Crystal & Space group & Case & Theory & Result & measured \\
\hline
ScNiAs & F-43m & - & r2SCAN & mass density 6.11 g/cm3; formation energy ΔEcp relative to the most competing phases 7 meV atom⁻¹; E_coh 4.92 eV/atom & - \\
BaAu2O4 & No. 88 & - & HSE06 & theoretical Eg 3.17 eV & - \\
Ni17Rh2O20 & P-1 & - & r2SCAN & net magnetic moment μ 0.05 μ_B/atom & - \\
Ir2As & Fm-3m & (210) surface & r2SCAN+rVV10 & surface energy σ 1.95 J/m2 & - \\
BaMo(PO4)2 & No. 12 & - & r2SCAN+U & net magnetic moment μ 0.00 μ_B/atom & - \\
Cu2SbAsTe2 & No. 31 & - & r2SCAN & net magnetic moment μ 0.00 μ_B/atom & - \\
TiS2 & R-3m & - & HSE06 & theoretical Eg 0.65 eV & TiS2 (1T, P-3m1): band gap = 0.17 eV \\
CsSc4Ir12Zn2Sn2 & P4/mmm & - & r2SCAN & elongation of the equilibrium crystal shape 1; flatness of the equilibrium crystal habit 5.83; relative area of the most exposed facet family in the Wulff construction 75 %; weighted surface energy of the Wulff shape 0.65 J/m2; energy of formation for a particle 5 nanometres in size -0.385 eV/atom; sphericity (Wulff construction) 0.58 & - \\